* Ca-Ga-Au compound Ca₆GaAu₇ [R3, #146], close dopant pair: HSE06 hybrid DFT electronic density of states near the Fermi level (within about 0.4 eV) 0.377 states/eV per atom
* Ca-Cd-Zn compound CaCdZn₂ [P2₁/m, #11]: SOGGA electronic density of states near the Fermi level (within about 0.4 eV) 0.516 states/eV per atom
* W5Ge4Si6 [I4mm]: HSE06 hybrid DFT electronic density of states near the Fermi level (within about 0.4 eV) 0.097 states/eV per atom
* ZrTi₂N₃ (zirconium titanium nitride) [P3̄m1, #164], Pb substituting for Zr (PbZr), 1 in every 8 substituted: r2SCAN meta-GGA electronic density of states near the Fermi level (within about 0.4 eV) 0.385 states/eV per atom